crystal  space group  system  experiment  method  result
orthorhombic Pd2Co3Fe3  #69  -  -  hybrid DFT (HSE06)  density of states N(E) averaged over approximately E_F ± 0.2 eV 0.390 states/eV per atom; spin polarization P close to the Fermi level -43.15 %; maximum site-projected spin moment 3.335 μB
orthorhombic VTa2HfO8  #21  -  -  DFT (PBEsol)  formation energy -2.9 eV atom⁻¹
BaSr3Cd4Bi4S2  Amm2  at 3 GPa  -  DFT (PBEsol)  volume per atom 29 Å3/atom
trigonal ordered In0.5Ga0.5N  #164  with the lattice vectors of InAlN2  -  hybrid DFT (HSE06)  conduction-band effective mass 0.15 m_e
orthorhombic ordered Ba0.75Ca0.25O  #65  -  -  DFT (r2SCAN)  isotropic shear modulus μ (Hill approximation) 41.04 GPa; Young's modulus (Voigt–Reuss–Hill average) 105.5 GPa; ν (Hill average) 0.285; longitudinal wave velocity of the polycrystalline aggregate 4.978 km s⁻¹; transverse elastic wave velocity in the polycrystal 2.729 km s⁻¹
tetragonal Co2WNb2Ti  #107  biaxially strained by +3% in the (001) plane  -  HISS  volume per atom 15 Å3/atom
rock-salt CaO  #225  -  refractive index 1.83 (cubic, at 589 nm, light microscopy)  G0W0+BSE  binding energy E_b of the lowest-energy direct exciton 0.491 eV; spectral position of the lowest-energy bright exciton 6.518 eV; 589 nm refractive index with excitonic contributions included 1.913
monoclinic SrBa2O3  #12  C2 configuration  -  DFT (r2SCAN)  calculated band gap 2.7 eV
LiGeN  Pnma  -  -  DD-r2SCANH  calculated band gap 4.6 eV
orthorhombic NiPd5Fe6  #71  -  -  DFT (PBEsol)  volume per atom 13 Å3/atom
tetragonal Bi2Mg4O  #139  -  -  SevenNet-0 (machine-learned potential)  isotropic shear modulus μ (Hill approximation) 11.75 GPa; Young's modulus (Voigt–Reuss–Hill average) 32.56 GPa; stiffness matrix element C11 78.06 GPa; stiffness matrix element C12 32.54 GPa; stiffness matrix element C13 34.41 GPa; stiffness matrix element C33 67.78 GPa
MoTi4N5  I4/mmm  -  -  GFN1-xTB (tight binding)  volume per atom 9 Å3/atom
triclinic MnC18N5H16O4  #2  +4.5% strain along [001], no Poisson relaxation  -  hybrid DFT (HSE06)  calculated band gap 2.8 eV
monoclinic NiFeZr4As2  #6  -  -  N12  volume per atom 17 Å3/atom
tetragonal ordered Ba0.25Ca0.75S  #123  with the lattice vectors of BaSr3S4  -  DFT (PBEsol)  stiffness matrix element C33 60.34 GPa; stiffness matrix element C44 25.91 GPa; ν (Hill average) 0.181; longitudinal wave velocity of the polycrystalline aggregate 4.869 km s⁻¹; transverse elastic wave velocity in the polycrystal 3.037 km s⁻¹; elastic-constant Debye temperature T_D 327.9 K
monoclinic RhCoAs2  #11  -  -  PET-OMat-S (machine-learned potential)  bulk modulus 154 GPa